r²SCAN on r²SCAN+rVV10 geometries predicts that a surface W atom (bonded to 10 W, and to C and O of the adsorbate; 0.1 Å above the adsorbate-free surface's top heavy atom; one of 2 alike) beside the adsorbed product of the step CoCp(CO)2 → Co(C5H5)(CO)* + CO* on uncovered (110) face of tungsten (at a coverage of 0.88/nm²) (remark: the product may have lower forms) has a Bader charge of W (ground state) of 0.37 e, a Bader charge of W (with the core hole, counting its charge) of -0.18 e and a range of the initial-state W 4f7/2 shifts over the like atoms (highest less lowest) of 0.24 eV. DFT (r2SCAN) gives a W atom (bonded to 2 O at 2.10 to 2.33 Å and 8 W at 2.70 to 3.29 Å; in the electrode's outer plane) in a stack of amorphous HfO$_{2}$ MIM capacitor with W(110) electrodes (remark: one small model of the interface; the stack has a lower, rebuilt form) a Bader charge of W (ground state) of 0.52 e. DFT (r2SCAN) predicts that a sulfur vacancy neighboring nitrogen at the sulfur position in 2H-tungsten disulfide (2H polytype, at the measured lattice, charge -1, atom: W with 1 N at 1.99 Å and 4 S at 2.39 to 2.41 Å, 2.0 Å from the defect) has a Bader charge of W (ground state) of 1.37 e and a change in the Bader charge of W (from the perfect crystal) of -0.01 e. DFT (r2SCAN) predicts that tungsten at the indium position neighboring magnesium at the zinc position in IGZO (space group P2/m) (Ga and Zn ordered in rows, charge +3, on the In site with 6 O at 2.15 to 2.21 Å, atom: W with 6 O at 1.87 to 2.05 Å, part of the defect) has a Bader charge of W (ground state) of 3.07 e. DFT (r2SCAN) predicts that vacancy-mediated tungsten diffusion in iridium (space group Fm$\bar{3}$m) (Ir-site substitutional–vacancy pair, vacancy also on the Ir site) has a Bader charge of W (in the lowest state) of 1.36 e, a magnetic moment of W (in the lowest state) of 0.0 μB, a relaxation volume (in the lowest state) of -3.9 Å³ and a shortest W-Ir distance (in the lowest state) of 2.69 Å. DFT (r2SCAN) predicts that O on Se's site next to interstitial H in 2H-WSe2 (space group P63/mmc) (2H polytype, at the measured lattice, charge +1, atom: W with 1 O at 2.19 Å and 5 Se at 2.51 to 2.53 Å, 2.2 Å from the defect) has a Bader charge of W (ground state) of 1.19 e and a change in the Bader charge of W (from the perfect crystal) of 0.09 e.